First-principles data

| formula | symmetry | case | functional | result |
|---|---|---|---|---|
| CaCd2P2 | P-3m1 | under biaxial strain of -2% in the (0001) plane | PET-MAD-S 1.6 (machine-learned potential) | E_strain 7.939 meV/atom; mean in-plane stress σ∥ (positive = tensile) -2.919 GPa |
| TiCo7 | P-6m2 | under biaxial strain of -0.75% in the (0001) plane | SevenNet-0 (machine-learned potential) | E_strain 1.373 meV/atom; mean in-plane stress σ∥ (positive = tensile) -2.651 GPa |
| K2PbCl4 (potassium tetrachloroplumbate(II)) | C2/m | (001)-plane biaxial strain: +1.6%, cell clamped out of plane | DFT-PBEsol | E_strain 0.980 meV/atom; mean in-plane stress σ∥ (positive = tensile) 0.569 GPa |
| Cu4Cd2HfSnS8 | Amm2 | uniaxially strained by +1.6% along [100] | DFT-r2SCAN | E_strain 1.139 meV/atom; applied uniaxial stress (σ > 0 for tension) 1.150 GPa |